{"formula": "(101) surface of α-cristobalite SiO2 with 4.9 Q³ silanols/nm²", "case": "band of the antisymmetric deformation of CH3 bonded to O (2 modes per cell) at the reacting site after the step O-H* + SiMe3(OMe) → O-SiMe2(OMe)* + CH4, 1.6 nm² cell", "xc": "r2SCAN+rVV10", "remark": "such values missed their lab check in r2SCAN+rVV10; the product may have lower forms", "ν̃_harm of the band's lowest-wavenumber component [cm-1]": 1488, "highest harmonic frequency in the band [cm-1]": 1492}
{"formula": "H-terminated Si(110) (apart from the reaction site)", "case": "band of the antisymmetric deformation of CH3 bonded to Si (mixed with the antisymmetric deformation of CH3 bonded to Ga; 2 modes per cell) at the reacting site after the step Ga(CH3)3(g) → Ga(CH3)2* + CH3* (at two bonded surface atoms (bare Si and bare Si)), 1.3 nm² cell", "xc": "r2SCAN+rVV10", "remark": "the product may have lower forms", "ν̃_harm of the band's lowest-wavenumber component [cm-1]": 1430, "highest harmonic frequency in the band [cm-1]": 1435}